Si (Fd-3m, cubic), interstitial argon at an intrinsic stacking fault on the (111) plane, charge 0, relative to its lowest site in the bulk by PBEsol on rescaled r²SCAN geometries (VASP) (remark: not checked against measurements) → site energy ΔE for 6-fold Si coordination, 1.6 Å from the central plane of the planar defect -1.571 eV